Computed values

monoclinic ordered YSc0.5In0.5N2 in Cm
functional: DFT-PBE
volume: 13.6 Å^3/atom

tetragonal ordered Hf0.25Zr0.75O2 in P-4m2, +3% biaxial strain parallel to (001), zero out-of-plane strain
functional: MACE-MPA-0+D3(BJ) (machine-learned potential)
E(ε) − E(0): 34.47 meV atom⁻¹
mean in-plane stress (negative in compression): 15.20 GPa